Simulation summary

Si migration along the Si⁰-Si³⁺-O path at the Si(110)/SiO2 interface (model A, entry 8, Si-Si bond length 2.34 Å, Si-O-Si bond angle 134°); r2SCAN (CP2K, relaxed); energy of formation relative to the atom in the silicon crystal: 3.92 eV; net energy change on hopping: -0.628 eV